Simulation summary

rev-vdW-DF2//r2SCAN+rVV10 run on H-covered InP(001)-2×2, neutral Se atom on P's site, one hydrogen bonded to each dimer, in-plane cell area 1.39 nm² (remark: r2SCAN+rVV10 missed its lab check; includes a rearrangement of the surface) finished: segregation energy from the ninth atomic layer to the top atomic layer (a covered site) (negative if favourable) = 0.34 eV